H adatom on Mo(110) precovered with 11.4 H atoms per nm², surface cell area 1.75 nm² / rev-vdW-DF2 (remark: this method missed its lab check on clean surfaces; the clean surface's cell may differ in width) / change in adsorption energy from the clean surface (positive if weaker): -0.02 eV
atomic H adsorbed on Ru(0001) precovered with 0.6 cymene per nm², 1.59 nm² cell, cymene: p-cymene / r²SCAN+rVV10//rev-vdW-DF2 (remark: the same calculation in rev-vdW-DF2 missed its lab check on clean surfaces; the clean surface's cell may differ in width) / change in adsorption energy from the clean surface (positive if weaker): 0.07 eV